* calcium scandium oxide (CaSc₂O₄) (Pnma, no. 62): strained cells' levels (r2SCAN, without spin-orbit coupling) electron deformation potential 1.8 eV
* ullmannite-type PdSbTe: r2SCAN+rVV10 net magnetic moment μ 0.00 μB per atom
* Ca2Pd2Sn (C2/c), (11-3) surface: r²SCAN work function 3.45 eV
* barium tin oxide (Ba₄SnO₆) (R-3c, no. 167): G0W0 with spin-orbit coupling computed Eg 4.52 eV
* intermetallic Cr₂Ru (I4/mmm, no. 139), gap: HSE06: PBEsol, with independent particles thickness giving an optical density (OD) of 3 at a wavelength of 193 nm 43 nm, 193 nm refractive index (RI) of the film 0.85, k (film, λ = 193 nm) 2.64
* PbBaTeO₆(0001) surface (P312, no. 149): r²SCAN ionization potential (IP) 4.67 eV
* B20 RuGe (P2₁3, no. 198): Boltzmann equation in the hybrid HSE06 relative weight of the Wigner coherence term in κ_lat at 300 K (BTE with the HSE06 hybrid functional) 1.00 %, κL anisotropy (max/min) at 300 K from the HSE06 phonon BTE 1.00, lattice thermal conductivity along the least conductive direction at 300 K (BTE, HSE06) 11.70 W/(m K), avg. phonon linewidth/frequency (300 K, BTE, HSE06) 0.50 %, orientation-averaged phonon thermal conductivity at 300 K calculated with the HSE06 hybrid functional 11.7 W/(m K)
* indium zirconium nitride (InZr₃N₂) (P6₃/mmc, no. 194): r2SCAN, for the best-conducting or the mean polarisation (remark: above a zero of ε1 at 0.49 eV that is too damped to count) lowest plasmon energy ħω_p (highest-conductivity or averaged polarization) 14.46 eV
* copper zirconium telluride (Cu₄ZrTe₄) (I-42m, no. 121): r²SCAN bulk modulus K 55 GPa
* La4Pt3Te (P63/mmc): HSE computed Eg 0.00 eV
* intermetallic BaRhSn₄ (Pmma, no. 51): r²SCAN enthalpy of formation -0.42 eV per atom
* copper zinc aluminum sulfide (CuZn₂AlS₄) (I-42m, no. 121), temperature: 300, carriers: electrons, doping: 19: r²SCAN thermoelectric power factor (PF) anisotropy ratio, best/worst axis, with electron doping optimised for the best axis (AMSET, T = 300 K) 1.0, maximum figure of merit zT under electron doping at 300 K using an assumed lattice thermal conductivity 0.14, electron deformation potential 6.5 eV, electronic contribution to the dielectric constant as entered in AMSET 5.7, static permittivity entered in the AMSET transport calculation 8.3, effective polar optical phonon energy ħω_po 42 meV